Computed values

[HSE06 ΔSCF on r²SCAN+rVV10 geometries] hydroxylated wurtzite ZnO(0001) (5.6 bridging OH/nm²), surface Zn atom (bonded to 3 O, and to N of the adsorbate; 1.2 Å below the adsorbate-free surface's top heavy atom) beside intact adsorbed SiMe3(NMe2), at a coverage of 0.92/nm² (remark: its lab check passed, but had no case like this; the slab has an unscreened polarization field; the slab's own field lowers the top's lines by roughly 0.2 eV against the substrate's; a bond of the surface opens): core-level Zn 2p3/2 binding-energy shift (relative to the substrate's own line) = 0.82 eV